wurtzite GaN in P63mc, Mn on Ga's site next to a vacancy of Ga, charge +1, spin 2, about C1 symmetry, nucleus: Ga with 4 N at 1.93 to 1.95 Å, 5.17 Å from the atom with the most spin by PBEsol on HSE06 geometries (remark: a state with opposed spins is lower; the ground state is unsure; the isotropic part lacks core polarization) → gallium-69 contact hyperfine constant -19.8 MHz, b(⁶⁹Ga) (axial hf term, A∥ = a + 2b) -0.48 MHz
amorphous In-Zn mixed oxide with a molar In-to-Zn ratio of 5:1, In atom (bonded to 6 O; 2.95 Å from the defect) at interstitial H (charge +1; as a hydroxyl; nearest metals In at 2.5 Å, In at 2.6 Å, In at 2.7 Å, In at 2.8 Å and Zn at 2.9 Å) by LAK on r²SCAN geometries (remark: such values missed their lab check, which had only other elements; a learned potential made the glass) → ¹¹⁵In C_Q 95 MHz
freestanding (110)-oriented monoclinic Hf0.5Zr0.5O2 (P21/c) thin film with a thickness of 8 cation layers, hafnium and zirconium occupying alternate planes, 3 NH3 added to each face of the 38 Å² cell by one-shot HSE06 on r²SCAN+rVV10 orbitals and geometries (remark: not checked against measurements; some molecules are loosely bound and turn easily; sensitive to the arrangement of H) → ΔIP vs. bare film (bulk VBM reference, mean of both surfaces) -0.61 eV
lone Si ad-atom on Cu(110) by transition-state theory on RPBE with r²SCAN+rVV10's prefactor (remark: the same calculation in r2SCAN+rVV10 missed its lab check on barriers; the prefactor is assumed, and may be tenfold off) → exchange rate per path with a surface atom at 25 °C 8.3e+07 s⁻¹, exchange rate per path with a surface atom at 100 °C 7.4e+08 s⁻¹, exchange rate per path with a surface atom at 250 °C 8.9e+09 s⁻¹, exchange rate per path with a surface atom at 400 °C 3.5e+10 s⁻¹
cubic Rh in Fm-3m, #225, random substitution of rhodium by zinc, 2.9 defects per 100 lattice sites by r²SCAN on PBEsol geometries → approximate relative contribution of rhodium to the PDOS at EF 100 %, approximate relative contribution of zinc to the PDOS at EF 0.0 %
ferroelectric orthorhombic HfO2, oxygen-site vacancy complexed with nitrogen on the oxygen site, net charge +3, oxygen site of coordination number 3, defect symmetry C1 by r2SCAN meta-GGA → nitrogen–oxygen bond distance in the defect center 1.523 Å, net μ_spin 0 μ_B
x = 1.75 composition of a-SiOₓ modeled by Si40O70, one N2 molecule, at one cell's bottleneck, in a ring of 7 Si and 6 O atoms, centred 2.38 Å from the nearest atom of the undisturbed glass, closest contact N to O 2.63 Å by r²SCAN on r²SCAN+rVV10 geometries (remark: not checked against measurements; the glass is a bond-switching model) → Ea for permeation (highest transition state on the easiest route through the glass vs. the free gas) 0.71 eV, diffusion barrier (highest point on the lowest-barrier path through the glass, relative to the lowest-energy site) 0.79 eV
amorphous In-Zn oxide (In:Zn = 1:5), Zn atom (bonded to 4 O; to 5 O without the defect; 2.46 Å from the defect) at an O vacancy (charge +2; the missing O was bonded to 4 Zn; nearest metals Zn at 2.0 Å, Zn at 2.1 Å, Zn at 2.3 Å, Zn at 2.5 Å and Zn at 3.3 Å) by LAK on r²SCAN geometries (remark: such values missed their lab check; a learned potential made the glass; includes a lasting rearrangement of the glass) → ⁶⁷Zn NMR quadrupolar coupling parameter C_Q 42.1 MHz
hydroxylated (0001) surface of α-Al2O3 with a bridging OH density of 15.3 nm⁻², Al atom (bonded to 3 O, and to O of the surface) of intact adsorbed Al(OMe)3, surface concentration Γ = 0.73 nm⁻² by r²SCAN on r²SCAN+rVV10 geometries → Al Bader charge (ground state) 2.48 e, Al Bader charge (core-hole state, incl. hole charge) 2.96 e, ΔN_Bader of the adsorbate (core-hole state minus ground state, overestimates charge transfer) 0.18
Al0.75Sc0.25N with dual cation substitution by Zn (8.33%) and Zr (8.33%) in the layered-hexagonal (h-BN-type) phase, layers held planar, cell and ions relaxed to zero stress, single Al28Sc12Zr4Zn4N48 SQS cell by r2SCAN meta-GGA (remark: not checked against measurements) → a-axis lattice parameter 3.451 Å, cell parameter c 4.362 Å
gaseous Ti(SiCl3)Cl3, name: trichloro(trichlorosilyl)titanium by G0W0@ωB97X-D3(BJ)//ωB97X-D3(BJ) (remark: not checked against measurements) → IE of occupied level 7, numbered from the top with degenerate levels merged 13.8 eV, IE of occupied level 8, numbered from the top with degenerate levels merged 14.3 eV, IE of occupied level 9, numbered from the top with degenerate levels merged 14.8 eV, IE of occupied level 10, numbered from the top with degenerate levels merged 17.7 eV, IE of occupied level 11, numbered from the top with degenerate levels merged 25.0 eV, IE of occupied level 12, numbered from the top with degenerate levels merged 25.5 eV
baddeleyite (ZrO2), hafnium on the zirconium site complexed with chlorine on the oxygen site, charge state 0, total spin 1/2, O site with CN = 3 (avg. O–Zr 2.09 Å), point group ≈ C1 by HSE06 hybrid DFT → sum of Cl atomic spin populations 0.01 electrons, sum of Hf atomic spin populations 0.00 electrons, sum of O atomic spin populations 0.28 electrons, sum of Zr atomic spin populations 0.71 electrons